compound, symmetry, system, method, remark, result
aqueous reaction H2SO4 + Zn(OH)(OZn(OH)(H2O)2)(H2O)2 → Zn(OH)(OS(O)2(OH))(H2O)2 + Zn(OH)2(H2O)2, -, "1 mol dm⁻³ in pure water, undissociated forms, no explicit solvent", DLPNO-CCSD(T)/CBS//B3LYP-D4 plus ωB97M-V/SMD solvation, checked against only a few measurements, Gibbs free energy of reaction at 25 °C -85.8 kJ/mol
amorphous Al2O3 with 7.2 OH per nm², -, "bis(cyclopentadienyl)dihydridomolybdenum adsorbed on a full inhibitor layer of acetic acid (bound by AcOH + OH* → C2H3O2* + H2O; 5.4 per nm²), less one molecule per cell,, 1.11 nm² cell", transition-state theory on HSE06-D3(BJ)//r2SCAN+rVV10, not checked against measurements; one patch of a glass that a learned potential made; the reference layer relaxed to a lower form; the slab has a lower form; with estimated vibrations, Arrhenius activation energy of molecular desorption at 250 °C 0.74 eV; log10 of the rate constant for non-dissociative desorption in s⁻¹ at 150 °C 8.2; log10 of the rate constant for non-dissociative desorption in s⁻¹ at 250 °C 9.9; log10 of the rate constant for non-dissociative desorption in s⁻¹ at 350 °C 11.0
W, Im-3m, "in shear on (123) along [-1-11], other stresses relaxed", PBEsol, -, shear component of the Cauchy stress at an imposed shear strain of 1.4% 2.26 GPa; shear component of the Cauchy stress at an imposed shear strain of 3.5% 5.59 GPa; shear component of the Cauchy stress at an imposed shear strain of 7% 10.6 GPa; shear component of the Cauchy stress at an imposed shear strain of 10.5% 14.6 GPa; shear component of the Cauchy stress at an imposed shear strain of 14% 17.3 GPa; shear component of the Cauchy stress at an imposed shear strain of 17.5% 18.3 GPa
Si3N4/Al0.25Ga0.75N (polar faces), -, N atom (bonded to 3 Ga at 1.88 Å; 5.6 Å from the defect's centre; 0.8 Å into the Al0.25Ga0.75N from the interface at the N face (000-1) of Al0.25Ga0.75N) at an N vacancy (charge -1; 2.3 Å into the amorphous Si3N4 from the interface at the N face (000-1) of Al0.25Ga0.75N) in a stack, HSE06 ΔSCF, atoms' shifts narrowly missed their lab check; one small model of the interface; includes a wider rearrangement of the stack; a bond of the stack has broken, change in the same atom's N 1s binding energy on introducing the defect -0.17 eV
RuAl(110) bearing 1.0 Cl per nm² on the terrace, -, "etch step *AlCl2 + *Cl → AlCl3(g) (the Al is an adatom, and takes Cl from the terrace), surface area of 1.00 nm² per cell", rev-vdW-DF2//r2SCAN+rVV10, not checked against measurements; its electronic state is in doubt; r2SCAN+rVV10's magnetism here may be an artefact, "reaction barrier 0.25 eV; reverse activation barrier relative to the adsorbed products 0.11 eV; maximum energy climb along the path through desorption, from any state to a later one 2.40 eV"
the aqueous cleavage of the Ge-H bond of GeH3-H by HF2⁻, -, "3 further explicit waters, etchant at 1 mol/L, direct path with no adduct", DLPNO-CCSD(T)/CBS//B3LYP-D4 plus ωB97M-V/SMD solvation, this method missed its lab check; ωB97M-V's barriers for Ge and SiGe are far above those from measured etch rates, "overall free-energy barrier ΔG‡ (25 °C, largest climb from the reactants or any earlier minimum) 145.0 kJ/mol; base-10 logarithm of the per-bond Eyring rate in s⁻¹ at 25 °C and an etchant concentration of 1 mol L⁻¹ -12.6"
aluminum nitride (AlN), P6_3mc, "glide on (0001) with slip vector 1/3[1-100], glide set", r²SCAN, not checked against measurements, "γ_us (normal relaxation only) 2485 mJ/m²; fractional slip displacement at the energy maximum, relaxed only along the plane normal 0.5; τ_max (relaxed only along the normal) 43.21 GPa; generalized stacking fault energy (GSFE) at the end of the slip path, relaxed only normal to the fault plane 208 mJ/m²"
hydroxylated bixbyite Y2O3(111) (3.1 bridging OH per nm²) with adsorbed H2S, -, "coverage 0.52 per nm², reacted: split into SH (on Y) and H (on O), 1 S-H bond opened", HSE06-D3//r2SCAN+rVV10, not checked against measurements; other products may be lower, adsorption energy of the reacted state relative to the gas-phase molecule (negative if exothermic) -2.18 eV
SrTiO3 glass, -, "reaction Ti-O + H2O → Ti-OH + H-O of one molecule with one Ti-O bond, for one 1.76 Å Ti–O bond chosen for a low-energy transition state, attacked Ti bonded to 5 O, leaving O bonded to 1 Ti and 2 Sr at 96° and 141° to that bond", r2SCAN+rVV10, a learned potential made the glass; other bonds change too, ZPE(pre-reaction complex) − ZPE(free molecule) − ZPE(empty glass) 0.10 eV
amorphous InGaZnO4 of low density (5.53 g/cm³), -, "O atom (neighbours In at 2.09 Å (which has 6 O), In at 2.09 Å (6 O), In at 2.16 Å (6 O)), defect-free, quenched sample 3", HSE06 ΔSCF on r2SCAN geometries, not checked against measurements; a learned potential made the glass, oxygen 1s core-level binding energy minus its mean value in the film without defects -0.67 eV
the reaction Ir(CH2CHCH2)3* → Ir(CH2CHCH2)2(CH2CCH2)* + H* on Ir(111), -, -, harmonic transition-state theory on optB88-vdW//rev-vdW-DF2, the same calculation in rev-vdW-DF2 missed its lab check on barriers, "200 °C forward rate constant, log10(k/s⁻¹) 10.2; 300 °C forward rate constant, log10(k/s⁻¹) 10.8; 400 °C forward rate constant, log10(k/s⁻¹) 11.2; log10 of the site-normalized backward rate constant in s⁻¹ at unit coverages, 300 °C -13.1; reactive sticking coefficient at 300 °C (log10) 0.0"
a-GaZnO (Ga:Zn = 1:1), -, "O atom (neighbours Ga at 1.82 Å (which has 3 O), Ga at 1.88 Å (4 O), Zn at 2.03 Å (3 O); 2.59 Å from the defect) at an O vacancy (charge +1; the missing O was bonded to 2 Ga and 2 Zn; nearest metals Ga at 1.9 Å, Zn at 1.9 Å, Zn at 2.5 Å, Zn at 3.0 Å and Ga at 3.1 Å)", LAK on r2SCAN geometries, not checked against measurements; a learned potential made the glass; this form is never the stable one in HSE06, A_iso(¹⁷O) -91.0 MHz; principal ¹⁷O hyperfine coupling constant of smallest magnitude -76.0 MHz; principal ¹⁷O HFCC (middle in magnitude) -77.0 MHz; ¹⁷O hyperfine tensor eigenvalue of greatest magnitude -120 MHz